Computed values

## Pca2₁ HfO2 with 6.25% Ca on cation sites, compensated by vacancies on 3.12% of O sites, (111) thin film under -2% biaxial strain, one quasirandom Hf30Ca2O62 supercell
r2SCAN+rVV10 results
volume per cation site: 32.73 Å³
mean polar displacement of the anions from their fluorite sites: 0.279 Å
mean in-plane stress (positive if tensile): -7.9 GPa

## Y/F co-substituted polar orthorhombic ZrO2, Y at 12.5% of the cation sublattice and F at 6.25% of the anion sublattice, 0 GPa, one Zr28Y4O60F4 quasirandom supercell, lowest of the unconstrained ferroelectric switching paths found, 32 formula units
r2SCAN+rVV10 results
volume per cation site (at the transition state): 34.71 Å³
calculated band gap (at the transition state): 4.50 eV

## Pca2₁ Hf0.5Zr0.5O2 with 6.25% Ga on cation sites, compensated by vacancies on 1.56% of O sites, (111) thin film, in-plane biaxial strain +1%, one Hf15Zr15Ga2O63 quasirandom supercell, homogeneous ferroelectric switching along the polar/spacer layer-exchange path
r2SCAN+rVV10 results
volume per cation site (at the transition state): 33.73 Å³
calculated band gap (at the transition state): 4.18 eV

## Pca2₁ Hf0.5Zr0.5O2 with 3.12% Mg on cation sites, compensated by vacancies on 1.56% of O sites, (001)-oriented film at +2% biaxial strain, single Zr16Hf15MgO63 special quasirandom structure, lowest unconstrained polarization-switching path found for 32 formula units
r2SCAN+rVV10 results
volume per cation site (at the transition state): 34.59 Å³
calculated band gap (at the transition state): 4.13 eV

## polar orthorhombic ZrO2 with Ce substituting for 3.12% of the cations, unstressed, disorder represented by a single Zr31CeO64 quasirandom cell
r2SCAN+rVV10 results
volume per cation site: 34.13 Å³
mean polar displacement of the anions from their fluorite sites: 0.284 Å

## antipolar Pbca phase of ZrO2 with 3.12% cation-site Ta and 1.56% anion-site N substitution, unstressed, disorder represented by a single Zr31TaO63N quasirandom cell
r2SCAN+rVV10 results
volume per cation site: 33.57 Å³

## ZrO2 in the polar orthorhombic Pca2_1 phase, (111) thin film, +2% biaxial misfit strain, collective polarization reversal with O²⁻ moving across the cation layers, via space group Pbcm
r2SCAN+rVV10 results
volume per cation site (at the transition state): 34.05 Å³
calculated band gap (at the transition state): 4.46 eV

## layered hexagonal Al0.67Sc0.33N doped with 8.33 cat% La, held flat, unstressed, disorder represented by a single Al28Sc16La4N48 quasirandom cell
r2SCAN+rVV10 results
volume per cation site: 23.66 Å³
c/a ratio: 1.247

## non-polar orthorhombic (Pbcn) ZrO2 with Sc on 12.5% of the cation sites and Nb on 12.5% of the cation sites, stress-free, one quasi-random Zr24Sc4Nb4O64 cell
r2SCAN+rVV10 results
volume per cation site: 36.32 Å³

## AlN (wurtzite), Zn content 12.5% and Ti content 12.5% of cation sites, 0 GPa, one Al36Zn6Ti6N48 quasirandom supercell, lowest of the unconstrained ferroelectric switching paths found, 48 formula units
r2SCAN+rVV10 results
volume per cation site (at the transition state): 21.90 Å³
c/a ratio (at the transition state): 1.595
calculated band gap (at the transition state): 1.43 eV

## t-phase HfO2 (P42/nmc) with 6.25% Al (cation-site basis) and 1.56% compensating O vacancies (O-site basis), in-plane lattice fixed to the polar phase's (001) plane at -1% biaxial strain, most stable orientation of this phase, one Hf30Al2O63 special quasirandom structure
r2SCAN+rVV10 results
remark: the tetragonal cell is distorted, and is tetragonal only on average
volume per cation site: 32.51 Å³
mean in-plane stress (positive if tensile): -4.7 GPa

## Ce-doped tetragonal Hf0.5Zr0.5O2 (P42/nmc) with 6.25% of the cation sites substituted, in-plane lattice fixed to the polar phase's (111) plane at 0% biaxial strain, most stable orientation of this phase, one Hf15Zr15Ce2O64 special quasirandom structure
r2SCAN+rVV10 results
volume per cation site: 33.75 Å³
mean in-plane stress (positive if tensile): 0.3 GPa

## antipolar orthorhombic (Pbca) HfO2 with Gd on 6.25% of the cation sites and Nb on 6.25% of the cation sites, stress-free, one quasi-random Hf28Gd2Nb2O64 cell
r2SCAN+rVV10 results
volume per cation site: 33.18 Å³

## In- and Ta-codoped o-ZrO2 (Pca2₁), In at 3.12% and Ta at 3.12% of the cation sublattice, stress-free, single Zr30InTaO64 special quasirandom structure, collective polarization reversal through the nonpolar tetragonal intermediate
r2SCAN+rVV10 results
volume per cation site (at the transition state): 33.97 Å³
calculated band gap (at the transition state): 4.37 eV

## Pca2₁ Hf0.5Zr0.5O2 with 6.25% Gd on cation sites, compensated by vacancies on 1.56% of O sites, in-plane lattice fixed to the polar phase's (001) plane at 0% biaxial strain, most stable orientation of this phase, one Hf15Zr15Gd2O63 special quasirandom structure
r2SCAN+rVV10 results
volume per cation site: 33.94 Å³
mean in-plane stress (positive if tensile): 0.0 GPa

## layered hexagonal (held flat) Ga0.75Sc0.25N with compensating vacancies on 2.08% of the cation sites and compensating vacancies on 2.08% of the N sites, unstressed, disorder represented by a single Ga35Sc12N47 quasirandom cell
r2SCAN+rVV10 results
volume per cation site: 23.13 Å³
c/a ratio: 1.341

## polar orthorhombic HfO2 with Si substituting for 6.25% of the cations, Hf30Si2O64 SQS (one configuration), (001) film strained biaxially by 0%, collective polarization reversal, anions crossing the cation planes, Pbcm-mediated
r2SCAN+rVV10 results
volume per cation site (at the transition state): 32.61 Å³
calculated band gap (at the transition state): 4.65 eV

## Pca2₁ ZrO2 with 3.12% Ca on cation sites, compensated by vacancies on 1.56% of O sites, (111)-oriented film at -3% biaxial strain, single Zr31CaO63 special quasirandom structure, lowest unconstrained polarization-switching path found for 32 formula units
r2SCAN+rVV10 results
volume per cation site (at the transition state): 32.99 Å³
calculated band gap (at the transition state): 4.01 eV

## wurtzite GaN with Zn on 6.25% of the cation sites and compensating vacancies on 2.08% of the N sites, unstressed, disorder represented by a single Ga45Zn3N47 quasirandom cell
r2SCAN+rVV10 results
volume per cation site: 22.85 Å³
c/a ratio: 1.627
mean internal parameter u: 0.3761

## layered hexagonal (held flat) AlN with La on 8.33% of the cation sites, with the dopants filling adjacent basal planes in turn, stress-free, Al44La4N48 cell
r2SCAN+rVV10 results
volume per cation site: 21.36 Å³
c/a ratio: 1.292

## Si-doped tetragonal ZrO2 (P42/nmc) with 3.12% of the cation sites substituted, unstressed, disorder represented by a single Zr31SiO64 quasirandom cell
r2SCAN+rVV10 results
volume per cation site: 33.41 Å³

## antipolar orthorhombic (Pbca) HfO2 with Al on 6.25% of the cation sites, Y on 6.25% of the cation sites and compensating vacancies on 3.12% of the O sites, stress-free, one quasi-random Hf28Al2Y2O62 cell
r2SCAN+rVV10 results
volume per cation site: 32.90 Å³

## tetragonal (P42/nmc) ZrO2 with Ga on 12.5% of the cation sites and compensating vacancies on 3.12% of the O sites, clamped to the polar phase's (001) plane at -2% biaxial strain, in its own lowest orientation, one quasi-random Zr28Ga4O62 cell
r2SCAN+rVV10 results
remark: the tetragonal cell is distorted, and is tetragonal only on average
volume per cation site: 32.94 Å³
mean in-plane stress (positive if tensile): -2.5 GPa

## La- and Nb-codoped o-HfO2 (Pca2₁), La at 3.12% and Nb at 3.12% of the cation sublattice, stress-free, single Hf30LaNbO64 special quasirandom structure, collective polarization reversal through the nonpolar tetragonal intermediate
r2SCAN+rVV10 results
volume per cation site (at the transition state): 33.58 Å³
calculated band gap (at the transition state): 3.81 eV

## wurtzite GaN with Y on 33.3% of the cation sites, (0001) film at +2% biaxial strain, one quasi-random Ga32Y16N48 cell, lowest unconstrained path found for polarization reversal in 48 formula units
r2SCAN+rVV10 results
volume per cation site (at the transition state): 27.29 Å³
c/a ratio (at the transition state): 1.514
calculated band gap (at the transition state): 1.80 eV

## HfO2 in the polar orthorhombic Pca2_1 phase, in-plane cell vectors of the polar phase's (001) plane scaled by 0% biaxial strain, own orientation of lowest energy
r2SCAN+rVV10 results
volume per cation site: 33.10 Å³
mean in-plane stress (positive if tensile): 0.1 GPa

## polar orthorhombic (Pca21) HfO2 with La on 3.12% of the cation sites, Gd on 3.12% of the cation sites and compensating vacancies on 1.56% of the O sites, stress-free, one quasi-random Hf30LaGdO63 cell, uniform polarization reversal with the polar and spacer layers swapping roles
r2SCAN+rVV10 results
remark: another path to the same state is lower; 4f levels left out
volume per cation site (at the transition state): 35.77 Å³
calculated band gap (at the transition state): 4.04 eV

## AlN (wurtzite), Li content 12.5% and Hf content 25% of cation sites, unstressed, disorder represented by a single Al30Hf12Li6N48 quasirandom cell
r2SCAN+rVV10 results
volume per cation site: 22.90 Å³
c/a ratio: 1.484
mean internal parameter u: 0.4051

## Lu-substituted wurtzite AlN (8.33% cation-site substitution), biaxially strained (+1%) (0001) film, single Al44Lu4N48 SQS, coherent polarization reversal through the layered hexagonal phase
r2SCAN+rVV10 results
volume per cation site (at the transition state): 19.45 Å³
c/a ratio (at the transition state): 1.387
calculated band gap (at the transition state): 3.31 eV

## Ba/Mo co-doped tetragonal HfO2 (P42/nmc) with 6.25% Ba and 6.25% Mo on the cation sites, unstressed, disorder represented by a single Hf28Ba2Mo2O64 quasirandom cell
r2SCAN+rVV10 results
remark: the tetragonal cell is distorted, and is tetragonal only on average
volume per cation site: 34.24 Å³

## B-substituted wurtzite GaN (4.17% cation-site substitution), biaxially strained (+1%) (0001) film, single Ga46B2N48 SQS, coherent polarization reversal through the layered hexagonal phase
r2SCAN+rVV10 results
volume per cation site (at the transition state): 22.11 Å³
c/a ratio (at the transition state): 1.584
calculated band gap (at the transition state): 2.43 eV

## polar orthorhombic (Pca21) ZrO2 with Nd on 6.25% of the cation sites and compensating vacancies on 1.56% of the O sites, stress-free, one quasi-random Zr30Nd2O63 cell
r2SCAN+rVV10 results
volume per cation site: 34.46 Å³
mean polar displacement of the anions from their fluorite sites: 0.274 Å